We ran DFT (LDA) on the (010) surface of ordered MoP₁.₅As₀.₅ [Cm, No. 8] (6.3 Å thick layer) (remark: doubtful: it includes the strain energy of another functional's geometry) and found that its surface energy σ is 2.6 J/m^2.

When the (100) surface of AgBGeO4 [I-4] (12.1 Å film) is calculated with DFT-r2SCAN, the surface energy σ is 1.3 J/m^2.

When a Nb dopant on a Ta site in TaSn₃SSe₇ [P3m1, No. 156] (site fraction 1/4) is calculated with OFR2 (remark: doubtful: it includes the strain energy of another functional's geometry), the substitution energy is -0.2 eV.

We ran DFT-PBEsol on ordered ZnSe₀.₂₅S₀.₅Te₀.₂₅ [I4̄, No. 82] and found that its ρ is 5.046 g cm⁻³, its average nearest-neighbor distance is 2.378 Å, its a-axis length is 5.602 Å, its unit cell dimension c is 11.16 Å, its average nearest-neighbor distance around Se (CN = 4) is 2.456 Å and its average nearest-neighbor distance around S (CN = 4) is 2.336 Å.

When a Zn dopant on a Pd site in CoPdNi₂ intermetallic [P6̄m2, No. 187] (site fraction 1/9) is calculated with DFT-r2SCAN (remark: doubtful), the total spin moment ms of the cell is 33.7 μB.

When the (110) surface of Mg2Hf2Ti [I4/mmm] (6.4 Å film) is calculated with DFT-r2SCAN, the surface energy σ is 1.6 J/m^2.

When ordered BaZn₀.₅Hg₁.₅AlGe [C2, No. 5] is calculated with DFT-PBEsol, the ΔEf is -0.4 eV per atom.

When FeRh2Sn [I4/mmm] is calculated with DFT-r2SCAN, the ΔEf is -0.4 eV per atom.